First-principles data

* Au2SnTe [P21/m]: r2SCAN+rVV10 interband contribution to ε2 at 0.5 eV 66, interband contribution to ε2 at 0.75 eV 36, interband contribution to ε2 at 1 eV 30, interband contribution to ε2 at 1.25 eV 28, interband contribution to ε2 at 1.5 eV 24, interband contribution to ε2 at 2 eV 24
* Ag2ZnAlS4 [I-4]: DFT-r2SCAN interband contribution to ε2 at 0.5 eV 15, interband contribution to ε2 at 0.75 eV 4.5, interband contribution to ε2 at 1 eV 4.5, interband contribution to ε2 at 1.25 eV 3.4, interband contribution to ε2 at 1.5 eV 1.8, interband contribution to ε2 at 2 eV 1.1
* Sr4LaTe5 [I4/mmm]: r2SCAN+rVV10 interband contribution to ε2 at 3 eV 2.5, interband contribution to ε2 at 5 eV 7.1
* Sc2CSe [P63/mmc]: DFT-r2SCAN interband contribution to ε2 at 3 eV 6.9, interband contribution to ε2 at 5 eV 9.7
* LaNi3PdGa [P2/m]: DFT-r2SCAN interband contribution to ε2 at 0.5 eV 89, interband contribution to ε2 at 0.75 eV 59, interband contribution to ε2 at 1 eV 43, interband contribution to ε2 at 1.25 eV 37, interband contribution to ε2 at 1.5 eV 30, interband contribution to ε2 at 2 eV 21
* Zr2N [R-3m]: DFT-r2SCAN interband contribution to ε2 at 3 eV 13, interband contribution to ε2 at 5 eV 5.2
* SrAuBi [P6_3/mmc]: r2SCAN+rVV10 interband contribution to ε2 at 3 eV 11, interband contribution to ε2 at 5 eV 6.0
* Sr2IrBiN [P4/mmm]: r2SCAN+rVV10 interband contribution to ε2 at 3 eV 8.0, interband contribution to ε2 at 5 eV 5.9